## ordinary bond between two Si atoms close to where nitrided SiO2 meets the (001) face of silicon, 1.1 Å inside Si, measured from interface 2, 1 O + 3 Si bonded
TASK results
remark: one site in one model; shallow levels aren't counted
defect charge stable across the Si bandgap: 0.00 e